formula, system, functional, remark, result
bare (10-10) face of AlN, "F atom (in CF; bonded to C) of reacted CF2 (split into CF (on Al and N) and F (on Al)), coverage 1.08 per nm²", HSE06 ΔSCF on r2SCAN+rVV10 geometries, "its lab check passed, but had no case like this; other products may be lower", "core-level F 1s binding energy (from the vacuum level of the adsorbate-free surface, calibrated to one measured line) 690.92 eV"
gaseous Si(O)H2, name: dihydridooxosilicon, B2GP-PLYP-D3(BJ)//ωB97X-D3(BJ), -, vertical ionization energy 10.91 eV
a (001) superlattice of rutile TiO2 and GeO2, "1 and 3 cation planes in turn, stress-free, space group Cmmm, the ideal rutile cell's axes a ≤ b", DFT (PBEsol), not checked against measurements, lattice constant a 4.469 Å; lattice constant b 4.469 Å; lattice constant c 2.906 Å; volume per formula unit 29.02 Å³; largest deviation of a cell angle from 90° 0.3 degrees
polar orthorhombic (Pca21) HfO2 with Mg on 6.25% of the cation sites and compensating vacancies on 3.12% of the O sites, "(111) film at +2% biaxial strain, one quasi-random Hf30Mg2O62 cell", r2SCAN+rVV10, -, mean Bader charge of Mg 1.76 e; mean Bader charge of Hf 2.73 e; mean Bader charge of O -1.38 e
OH adspecies on the Si-terminated (011) surface of IrSi (cell axes b < a < c), -, rev-vdW-DF2, -, shortest bond from adsorbate O to surface Si 1.66 Å; O-H bond length within the adsorbate 0.97 Å
A15 V3Si, -, rev-vdW-DF2, -, "highest phonon frequency, without LO-TO splitting 346 cm-1; zero-point energy 0.041 eV/atom; vibrational entropy at 298 K per mole of formula units 104.9 J/(mol K)"
the gas-phase dissociative electron attachment e⁻ + TeCl(OiPr) → TeCl + OiPr⁻, -, ωB97M-V//ωB97X-D3(BJ), not checked against measurements, thermochemical threshold energy at 0 K 0.52 eV
a-Ta2O5 with a surface OH coverage of 4.7 per nm², "reaction OH* + BuPO3H2 → O2P(OH)Bu* + H2O (BuPO3H2 = butylphosphonic acid), 1.27 nm² cell", r2SCAN+rVV10, one patch of a glass that a learned potential made; the slab has a lower form, Bader charge of the reacting H atom at the transition state 0.67 e
a-InZnO (In:Zn = 2:1), "In atom (neighbours O at 2.12, 2.14, 2.16 and 2.17 Å; nearest metal In at 3.04 Å; 4.9 Å from the defect) with the most spin in its sphere at an O vacancy holding one H (charge 0; as H on metal; the missing O was bonded to 4 In; nearest metals In at 2.0 Å, In at 2.2 Å, In at 2.2 Å, In at 2.7 Å and Zn at 3.6 Å)", DFT (r2SCAN), not checked against measurements; a learned potential made the glass; it may ionize in a larger cell; this method's Ga and In couplings were 30 to 70% too small in two measured radicals; the isotropic part lacks core polarization; this form is never the stable one in HSE06, isotropic ¹¹⁵In hyperfine coupling 2027 MHz; principal ¹¹⁵In hyperfine value (smallest in size) 1974 MHz; principal ¹¹⁵In hyperfine value (middle in size) 1974 MHz; principal ¹¹⁵In hyperfine value (largest in size) 2134 MHz
free-standing (110) film of 8 cation layers cut from zinc blende (F-43m) ZnO, "indexed on a 4.5 × 4.5 × 4.5 Å cell, bare", LDA on r2SCAN+rVV10 geometries, not checked against measurements, surface energy (mean of both faces) 1.2 J/m2; energy relative to the bulk wurtzite (P63mc) phase 286.7 meV per cation; energy of the crystal that it was cut from relative to the bulk wurtzite (P63mc) phase 13.2 meV per cation; magnitude of the difference between its faces' vacuum levels 0.00 eV
Mo single atom on a free-standing 1H-WSe2 monolayer with a single O-for-Se substitution in the top Se layer, where it lands from below, r2SCAN+rVV10, this method missed its lab check, height above the sheet's mid-plane -3.78 Å
Co(0001) (clean surface), "Cl atom (in AlCl; bonded to Al) of reacted AlCl3 (split into AlCl (on Co) and 2 × Cl (on Co)), coverage 1.19 per nm²", r2SCAN ΔSCF on r2SCAN+rVV10 geometries, not checked against measurements; other products may be lower, "core-level Cl 2p3/2 binding-energy shift (relative to Cl bonded to Al in gaseous AlCl3, after adding the adsorbate-free surface's work function) -2.47 eV; initial-state part of the Cl 2p3/2 shift (relative to Cl bonded to Al in gaseous AlCl3, after adding the adsorbate-free surface's work function) -0.26 eV; final-state (screening) part of the Cl 2p3/2 shift (relative to Cl bonded to Al in gaseous AlCl3, after adding the adsorbate-free surface's work function) -2.21 eV"
bare α-Al2O3(0001), "Cl atom (in Cl3Sn; bonded to Sn, and to Al of the surface; one of 3 alike) of reacted SnCl4 (split into Cl3Sn (on Al and O) and Cl (on Al)), coverage 0.73 per nm²", r2SCAN on r2SCAN+rVV10 geometries, other products may be lower, Bader charge of Cl (ground state) -0.62 e
gas-phase reaction Si(CH3)3(OCH(CH2N(CH3)2)(CH3)) → CH3N(CH3)CH2CHCH2 + Si(CH3)3(OH), -, optB88-vdW//PBE0-D3(BJ), not checked against measurements, reaction enthalpy at 298 K 65.0 kJ/mol
post-reactive complex in the gas-phase abstraction reaction of H atoms with AlF3 to give AlF2 and HF, doublet, r2SCAN-D4//ωB97X-D3(BJ), not checked against measurements, enthalpy at 298 K relative to the separated reactants 31.8 kJ/mol
gas-phase dissociative ionization e⁻ + Hf(NH2)3(NMe2) → Hf(NH2)2(NMe2)⁺ + NH2 + 2 e⁻, -, r2SCAN-D4//ωB97X-D3(BJ), not checked against measurements, thermochemical threshold energy at 0 K 9.98 eV